Calculated properties

With r2SCAN+D3(BJ)-ATM, we obtain for BaSrHfZrO6 [P4/nmm] a volume per atom of 14.3 Å^3/atom.

With DFT (PBE), we obtain for MoO₆W [Cmcm, no. 63] (Cmcm atomic arrangement with 100% mixed pairs) a volume per atom of 14.5 Å^3/atom.